Computed values

Cu$_2$TiP$_2$Cl$_2$ (Fmm2, No. 42); r2SCAN+rVV10 (remark: doubtful: the gap is so narrow that the bands may be inverted); direction-averaged hole mass m$_h$ (harmonic mean): 1.610 m₀
Bi$_2$TaPO$_8$ (Cm, No. 8); PBE; calculated direct gap E$_g$,dir: 3.166 eV